Computed values

crystal  symmetry  case  method  result  lab value
YAg2  I4/mmm  -  r²SCAN+rVV10  net magnetization 0.00 μ_B/atom  -
Al3Pd2Ru  P-3m1, #164  -  r2SCAN  crystallographic density Dx 7.92 g cm⁻³; signed distance to the hull of all other phases (positive above) 70 meV/atom; crystal binding energy relative to isolated atoms 5.05 eV per atom; electronic density of states at the Fermi level N(EF) 0.41 per eV per atom  -
AlKSiS4  I-4, #82  -  r2SCAN  incompressibility 28 GPa  -
SnMg2BaGe  I4mm, #107  -  r2SCAN  net magnetization 0.00 μ_B/atom  -
Hf2PbBaS6  Pmn2_1, #31  -  r²SCAN+rVV10  static εr 59.5  -
ScAl3B4O12  R32, #155  temperature: 300  r2SCAN  phonon thermal conductivity κph in the direction where it is highest, from the Boltzmann equation with r2SCAN at 300 K 11.52 W/(m K); isotropic average of the lattice thermal conductivity tensor at 300 K without isotopic disorder (phonon Boltzmann equation, r2SCAN meta-GGA) 9.63 W/(m K); τ_4ph⁻¹/τ_tot⁻¹ for heat-carrying modes (r2SCAN-BTE, T = 300 K) 5 %; phonon mean free path at which the normalized cumulative κL reaches 0.5 (BTE with r2SCAN, T = 300 K) 26.1 nm; r2SCAN phonon thermal conductivity in the a direction at 300 K from Boltzmann transport theory 8.62 W/(m K); phonon thermal conductivity along b at 300 K from r²SCAN Boltzmann transport calculations 8.62 W/(m K)  -
ZnV2C  R-3m, #166  -  r2SCAN  net magnetization 0.00 μ_B/atom  -
layered TiLiO2  -  -  PBEsol  cell volume per atom 8.8 Å3/atom  -
TaCaO2N  Cc, #9  -  r2SCAN  cell volume per atom 12.1 Å3/atom  -
KC2O3F3  Cm, #8  -  r2SCAN  heat of formation -1.86 eV per atom  -
RhCaP  Pnma, #62  -  r2SCAN  heat of formation -1.05 eV per atom  -
LuCo2Si2  I4/mmm  -  PBEsol  net magnetization 0.00 μ_B/atom  -
Sr3Si2As4  C2/c, #15  -  HSE06  computed band gap Eg 1.49 eV  -
RbHTeO3  P1, #1  -  r2SCAN  crystallographic density Dx 3.97 g cm⁻³; crystal binding energy relative to isolated atoms 3.64 eV per atom  -
GaBaGeH  P3m1, #156  -  r²SCAN with spin-orbit coupling  fraction of the CBM spin texture along a single axis (r2SCAN) 50 %; r²SCAN spin-splitting energy ΔE at the CBM 0.000 meV; valence-band-edge spin splitting calculated with r²SCAN 0.000 meV; r2SCAN Rashba coefficient αR at the CBM 0.18 eV Å; r2SCAN-calculated Rashba SOC parameter α of the VB edge 0.00 eV Å  -
ScAgSe2  R3m, #160  -  r²SCAN+rVV10  crystallographic density Dx 5.51 g cm⁻³; crystal binding energy relative to isolated atoms 4.46 eV per atom  ScAgSe2 (orthorhombic, AgErSe2 type, P212121): density = 5.33 g/cm³ (X-ray density)